DFT results

Formula & Functional & Remark & Result \\
\hline
Cu$_2$O grown in a hydrogen ambient (10^−2 bar, 680 °C, anion share 0.2) with Na at a doping level of 10^18 cm⁻³ and given a post-growth anneal at 400 °C & VASP (PBEsol with hybrid band edges) & hydrogen from H2 or its compound with the anion, whichever gives it the lower chemical potential & acceptor level 0.145 eV; log10 of the compensating charge per cm³ 17.99 \\
GaAs, doped with 10^18.36 cm⁻³ Be, grown at 500 °C with anion share 0.57 & HSE (33% exact exchange) with PBEsol spin-orbit shift & - & acceptor level 0.0205 eV \\
solid solution of 40 mol% AlSb in AlAs, Si-doped at a level of 10^19.1 cm⁻³, grown under hydrogen (10^−3 bar, 520 °C, anion share 0.5) and thermally annealed at 350 °C & VASP (PBEsol) & - & acceptor level 0.0809 eV; supersaturation 0.317 eV \\
CuAlO2 with 50% CuGaO2, doped with 10^19.9 cm⁻³ Mg, grown at 700 °C with anion share 0.6 and copper share 1 and 10^−2 bar of hydrogen, annealed at 600 °C & HSE06 with PBEsol spin-orbit and vibrational shifts & hydrogen from H2 or its compound with the anion, whichever gives it the lower chemical potential & acceptor level 0.497 eV \\
CuInSe$_2$ doped to 10^18 cm⁻³ with magnesium and prepared at a growth temperature of 400 °C, a copper share of 1 and an anion share of 1 & VASP (PBEsol) & - & acceptor level 0.0386 eV; supersaturation -0.375 eV \\
CuI:Li (N_Li = 10^15 cm⁻³, T$_{growth}$ = 200 °C, anion share = 0.8) & HSE (33% exact exchange) with PBEsol spin-orbit shift & - & acceptor level 0.150 eV \\
cubic GaN, doped with 10^15.7 cm⁻³ Mg, grown at 800 °C with anion share 1 and 10^0 bar of hydrogen, annealed at 800 °C & HSE (33% exact exchange) & hydrogen from H2 or its compound with the anion, whichever gives it the lower chemical potential & acceptor level 0.351 eV \\
CuBr-based alloy (CuI fraction: 30%, dopant: Li, doping level: 10^16/cm³, growth temp.: 100 °C, anion share: 0.7) & HSE (33% exact exchange) with PBEsol spin-orbit shift & - & acceptor level 0.212 eV \\
solid solution of 10 mol% WS$_2$ in MoS$_2$, Ta-doped at a level of 10^20.7 cm⁻³, grown under hydrogen (10^−2 bar, 1100 °C, anion share 0.75) and thermally annealed at 500 °C & HSE06 with charged-cell correction & hydrogen from H2 or its compound with the anion, whichever gives it the lower chemical potential & acceptor level 0.176 eV \\
GeO2, doped with 10^18 cm⁻³ Al, grown at 700 °C with anion share 0.8 and 10^0 bar of hydrogen, annealed at 700 °C & VASP (PBEsol) & hydrogen from H2 or its compound with the anion, whichever gives it the lower chemical potential & acceptor level 0.112 eV \\
Ge, doped with 10^20.16 cm⁻³ Ga, grown at 900 °C & HSE (25% exact exchange in Si, 33% in Ge) & - & acceptor level 0.00983 eV \\
4H-SiC crystal grown at 1900 °C (anion share 0.8) with Al incorporated at 10^19.05 cm⁻³ & HSE06 with PBEsol spin-orbit shift and charged-cell correction & - & acceptor level 0.213 eV \\
ZnTe:P (N_P = 10^19 cm⁻³, T$_{growth}$ = 1000 °C, anion share = 0.3) & HSE (33% exact exchange) with PBEsol spin-orbit shift & - & acceptor level 0.0447 eV \\
solid solution of 5 mol% MoS$_2$ in WS$_2$, Ta-doped at a level of 10^20.6 cm⁻³, grown under hydrogen (10^−4 bar, 1100 °C, anion share 0.7) and thermally annealed at 675 °C & HSE06 with charged-cell correction & hydrogen from H2 or its compound with the anion, whichever gives it the lower chemical potential & acceptor level 0.188 eV \\
SnS:Na (N_Na = 10^18.6 cm⁻³, T$_{growth}$ = 400 °C, anion share = 1) & HSE (33% exact exchange) & - & acceptor level 0.00140 eV \\
BP doped to 10^17.11 cm⁻³ with carbon and heat-treated at 700 °C following growth at 1050 °C in 10^−1 bar of hydrogen with the anion chemical potential a fraction 0 of the way from the anion-poor to the anion-rich limit & HSE (25% exact exchange, 33% in cubic BN) & - & acceptor level 0.0663 eV \\
MoS2 with 30% WS2, doped with 10^20.7 cm⁻³ Nb, grown at 1100 °C with anion share 0.75 and 10^−4 bar of hydrogen, annealed at 675 °C & HSE06 with charged-cell correction & hydrogen from H2 or its compound with the anion, whichever gives it the lower chemical potential & acceptor level 0.170 eV \\
ZnO, doped with 10^15 cm⁻³ Li, grown at 900 °C with anion share 0.9 and 10^−2 bar of hydrogen & HSE (33% exact exchange) with charged-cell correction & hydrogen from H2 or its compound with the anion, whichever gives it the lower chemical potential & acceptor level 0.499 eV \\
Li-doped (10^19 cm⁻³) CuInSe$_2$ alloyed with 30% CuGaSe$_2$ and grown at 650 °C with an anion share of 1 and a Cu share of 0.75 & HSE with 33% exact exchange & - & acceptor level 0.0393 eV; supersaturation -0.513 eV \\
MoS$_2$:As (N_As = 10^18.35 cm⁻³, T$_{growth}$ = 1000 °C, anion share = 1) & HSE06 with charged-cell correction & - & acceptor level 0.162 eV \\
silicon containing 10^18.7 gallium atoms per cm³, grown in a 10^−1 bar hydrogen atmosphere at 750 °C and then heat-treated at 300 °C & HSE (25% exact exchange in Si, 33% in Ge) & - & acceptor level 0.0513 eV \\
CuGaSe$_2$ doped to 10^16.2 cm⁻³ with zinc and prepared at a growth temperature of 525 °C, a copper share of 1 and an anion share of 1 & our DFT code (r2SCAN) & - & acceptor level 0.0408 eV; log10 of the compensating charge per cm³ 18.09 \\
solid solution of 2 mol% GaN in AlN, Mg-doped at a level of 10^15 cm⁻³, grown under hydrogen (10^0 bar, 1275 °C, anion share 1) and thermally annealed at 1275 °C & VASP (PBEsol with hybrid band edges) & hydrogen from H2 or its compound with the anion, whichever gives it the lower chemical potential & acceptor level 1.20 eV \\
GaAs with 20% GaP, doped with 10^17.23 cm⁻³ Be, grown at 650 °C with anion share 0.57 and 10^−1 bar of hydrogen, annealed at 550 °C & HSE (33% exact exchange) with charged-cell correction & - & acceptor level 0.0242 eV \\